First-principles data

[DFT (PBEsol)] (11-20) YH2Cl surface (No. 191), 11.4 Å film: ionisation energy = 4.68 eV
[r2SCAN+D3(BJ)-ATM] (11-20) K6O2Se surface (No. 162), 6.9 Å film: ionisation energy = 2.05 eV
[r2SCAN+rVV10] ZnTeMoO6 (No. 18), nanosheet, 1 layer: ionisation energy = 8.14 eV
[r2SCAN+rVV10] V2MgO2F8 (No. 12), nanosheet, 3 layers: ionisation energy = 10.20 eV
[BEEF-vdW] (100) KHSe3 surface (No. 2), 6.3 Å film: ionisation energy = 4.75 eV
[DFT (PBEsol)] SnMgGe2O6 (No. 146), nanosheet, 3 layers (remark: doubtful): ionisation energy = 5.84 eV
[DFT (r2SCAN)] Ta2S3, film, in (110) orientation,, about 11 Å thick, with V for the outermost Ta: ionisation energy = 3.49 eV
[rVV10] ErSeI (No. 59), nanosheet, 1 layer (remark: not the ground state): ionisation energy = 6.22 eV
[sX-LDA] CsLiSnCl6 (P312), (11-20) surface, 13.0 Å film: ionisation energy = 7.32 eV
[DFT (LDA)] (10-11) δ-Zr3Y4O12 surface, 9.6 Å film: ionisation energy = 5.71 eV
[DFT (LDA)] PbBi2S4 (R-3m), sheet, 1 layer: ionisation energy = 6.46 eV
[HSE06+D3] Si2Te2I (No. 2), nanosheet, 2 layers: ionisation energy = 5.34 eV
[optB88-vdW] MoWS4 (No. 35), nanosheet, 3 layers: ionisation energy = 5.50 eV
[DFT (PBEsol)] Cs2UO4 (cesium uranate) (No. 139), (100) surface, 6.6 Å film: ionisation energy = 3.16 eV
[DFT (LDA)] (110) HgIn4Se3 surface (No. 31), 12.0 Å film: ionisation energy = 4.46 eV
[N12] Hg2ZnTe3 (Cc), (010) surface, 20.3 Å film: ionisation energy = 4.66 eV
[DFT (LDA)] SrSiAs2 (I-42d), (110) surface, 12.6 Å film: ionisation energy = 4.30 eV
[vdW-DF2] Cs2PdTeO6 (P-3m1), (11-20) surface, 12.8 Å film: ionisation energy = 6.16 eV
[DFT (r2SCAN)] CuVO3 (Cm), (010) surface, 9.4 Å film: ionisation energy = 4.88 eV
[vdW-DF2] Sc2SiSe (R-3m), (11-20) surface, 3.8 Å film: ionisation energy = 4.29 eV
[DFT (PBEsol)] (100) zircon-type gadolinium vanadate surface, 3.6 Å film: ionisation energy = 6.99 eV
[r2SCAN+D4] KAg2SbSe4 (I-42m), (100) surface, 7.0 Å film: ionisation energy = 5.24 eV
[hybrid DFT (HSE06)] BaSiO3 (P212121), (001) surface, 18.7 Å film: ionisation energy = 5.96 eV
[DFT (PBEsol)] AgPbAsS3 (P21/c), (001) surface, 7.2 Å film: ionisation energy = 5.11 eV